Computed values

* amorphous In-Ga-Zn oxide (In:Ga:Zn = 1:3:2), O vacancy holding two H (charge +2): DFT (r2SCAN) (remark: not checked against measurements; a learned potential made the glass; with the core hole its sign may differ; some sites include a lasting rearrangement of the glass) scatter (1σ) of the initial-state O 1s binding-energy shift among 8 sites, each averaged over the non-hydroxyl O within 4 Å of the defect, relative to the same atoms without it 0.10 eV
* amorphous In-Ga oxide (In:Ga = 1:5), Ga atom (bonded to 5 O; to 4 O without the defect; 3.36 Å from the defect) at an O vacancy holding one H (charge -1; as H on metal; the missing O was bonded to 3 Ga; nearest metals Ga at 1.4 Å, Ga at 1.9 Å, Ga at 2.0 Å, Ga at 3.2 Å and Ga at 3.5 Å): HSE06 on r2SCAN geometries (remark: such values missed their lab check; a learned potential made the glass; metals trap two of the electrons, and in HSE06 such forms are almost never as stable as charge +1) ⁷¹Ga C_Q -12.9 MHz
* α-cristobalite SiO2(101) with 4.9 single silanols per nm², F atom (in HF, which has no bond to the surface; bonded to H; accepting 2 H bonds from O, donating an H bond to O) of reacted atomic F (turned into HF (with H from the slab, with no bond to the surface)), coverage 0.61 per nm²: HSE06 ΔSCF on r2SCAN+rVV10 geometries (remark: not checked against measurements; other products may be lower; less sure, as electrons probably drifted into a level that the hole pulls down) F 1s BE shift (reference: F attached to H in HF vapor) -1.77 eV
* cubic Y2O3 in Ia-3, Hf on Y's site, charge 0, spin 1/2, on the Y site with 6 O at a mean 2.28 Å, about C1 symmetry, nucleus: O with 4 Y at 2.22 to 2.29 Å, 2.24 Å from the atom with the most spin: r2SCAN on HSE06 geometries (remark: in a test radical the isotropic part was over 25% off the all-electron value) isotropic hyperfine parameter a for ¹⁷O -17.5 MHz, anisotropic ¹⁷O hyperfine coupling constant b (A∥ = a + 2b) -3.93 MHz
* N₃Nb₄ in I4/mmm, no. 139, Mn incorporated on the Nb sublattice (Mn_Nb), the lowest of the inequivalent sites: DFT (r2SCAN) Mn Bader charge 1.07 e, local magnetic moment on Mn 3.88 μ_B, relaxation volume ΔV_rel -1.1 Å3, nearest Mn–N separation 2.19 Å
* a shorted capacitor of wurtzite Al0.86B0.14N (0001) between Ta-ended TaN(111) electrodes, 8 cation planes thick, ordered alloy with zigzag chains of the rarer cation, rock-salt TaN strained to fit the film, single domain, planes counted from the interface that the polarization points away from: r2SCAN+rVV10 (remark: not checked against measurements; an interface reacted) average cation Bader charge in cation layer 7 2.36 e, average cation Bader charge in cation layer 8 1.80 e
* zinc-blende indium(III) phosphide in F-43m, no. 216, Bi incorporated on the In sublattice (Bi_In), net spin 1 μB at charge +1 and 0 μB at charge 0: DFT (r2SCAN) (remark: such values missed their lab check) ΔE_rel at q = +1, initial geometry q = 0 0.14 eV, dimensionless Huang–Rhys coupling constant S for the defect relaxing in charge state +1 from its charge 0 geometry 5.8, effective vibrational energy ħΩ of the charge +1 state along the +1/0 configuration coordinate 21 meV, ΔE_rel at q = 0, initial geometry q = +1 0.14 eV, dimensionless Huang–Rhys coupling constant S for the defect relaxing in charge state 0 from its charge +1 geometry 6.0, effective vibrational energy ħΩ of the charge 0 state along the +1/0 configuration coordinate 22 meV
* bare MgO(100), surface O atom (bonded to 5 Mg, and to Al of the adsorbate; 0.3 Å above the adsorbate-free surface's top heavy atom) beside intact adsorbed AlEt3, coverage 0.71 per nm²: r2SCAN+rVV10 shortest O-Mg bond distance 2.17 Å, largest bonded O–Mg distance 2.41 Å, distance from surface O to the bonded Al atom of the adsorbate 1.87 Å
* K/Ta co-substituted Sr₅Ti₄O₁₃ (Ruddlesden-Popper phase, 2 K replacing Sr and 2 Ta replacing Ti in 2 f.u.), lowest arrangement found, stress-free, space group C2, the ideal Ruddlesden-Popper cell's axes a ≤ b: DFT (LDA) (remark: not checked against measurements) cell length a 3.860 Å, lattice parameter b 3.860 Å, c-axis length 36.198 Å, formula unit volume Vfu 269.71 Å3, average inter-octahedral bond angle at the shared anions 169.7 degrees
* interstitial H near the interface of amorphous Al2O3 on ZnO(11-20), 1.9 Å into the amorphous Al2O3 from interface 1, bonded to 1 O at charge +1, bonded to 1 Al at charge -1: HISS (remark: one site in one model; the same calculation in HSE06 missed its lab check) effective correlation energy U for defect charge q = 0 -3.89 eV
* amorphous Ni₅₀Ta₅₀ with one added Nb atom, relaxed from the largest voids, mean over sites: PBEsol on r2SCAN geometries (remark: not checked against measurements; a learned potential made the glass) dissolution energy relative to bulk Nb 0.55 eV
* hydroxylated monoclinic HfO₂(-111) with 2.3 terminal OH and 2.3 bridging OH per nm², after 4.6 exchanges per nm² of OH for F, one impact of a neutral 25 eV Ar atom, incident along the normal, on a line that passes 1.81 Å from O 0.2 Å below the top and 0.91 Å from O 1.0 Å below the top, slab at 0 K: RPBE on r2SCAN geometries (remark: not checked against measurements; one trajectory, not a mean; too near zero to tell its sign) residual energy change ΔE (relaxed slab and departed species at rest minus unperturbed slab and free projectile) 0.00 eV
* HfF₄(-111) surface, reaction Hf(acac)* + 3 F* → Hf vacancy + HfF3(acac)(g) at a top Hf atom (originally bonded to 6 F), 1.78 nm² cell: r2SCAN+rVV10 (remark: not checked against measurements) etch product desorption energy 3.53 eV
* reaction of S(O)₂(OH)(OOH) with Ge(OH)(GeH₃)₃ in water to give H₂SO₄ and Ge(OH)(GeH₃)₂(OGeH₃), undissociated molecules at 1 mol/L in pure water, no explicit solvent: PBE0-D3(BJ)/SMD//B3LYP-D4 (remark: checked against only a few measurements) Gibbs free energy of reaction at 25 °C -368.3 kJ/mol
* [Ag(C₂HO₄)(H₂O)₂]⁰(aq), distorted T-shaped, singlet, ligand bound by 1 carboxyl O, protonated at carboxyl O; ligand, in any protonation state: oxalate: ωB97M-V/SMD//B3LYP-D4 with no outer waters intrinsic atomic orbital partial charge on silver 0.76 e, net IAO partial charge on the bound oxalate -0.81 e, ⟨q_IAO⟩ of the H₂O ligands 0.02 e, net atomic charge of the most positive H from IAO population analysis 0.434 e
* Cu(100) with subsurface interstitial F, 1.7 F atoms/nm², most stable site 2.15 to 4.3 Å deep: rev-vdW-DF2 greatest distance moved by a host atom 0.74 Å, host strain energy E_strain 1.64 eV